First-principles data

compound	symmetry	system	method	result
intermetallic Hf4CuZn3	P4/mmm	neutral Zn vacancy defect (Vac_Zn) (site 1 of 2), cell size N_atoms = 32	DFT (r2SCAN)	density of states within about 0.4 eV of the Fermi energy 0.797 states/eV per atom
TaCo2Al	Fm-3m	As substituting for Al, 1 in 8	r²SCAN+rVV10	substitutional energy 1.35 eV